According to RPBE, the Pd adatom on PdSi(100) (MnP-type, Si-terminated) (ideal cut) (remark: not checked against measurements; its lowest form is Pd on Si's site plus Si adatom; a lower form of the defect may exist; may not be converged with the cell's size; another, rearranged cut of this plane is lower; this ideal face wouldn't be stable in equilibrium) has a 300 °C effective formation energy referred to the bulk crystal at stoichiometry of 0.33 eV.

At the PBEsol level, the Ti vacancy on Si/Ti-terminated C54 TiSi2(100) (ideal cut, with a the shortest axis and c the longest) (remark: not checked against measurements; may depend on the cell's size; may not be converged with the cell's size; this ideal face wouldn't be stable in equilibrium) shows a 300 °C effective formation energy referred to the bulk crystal at stoichiometry of -1.04 eV.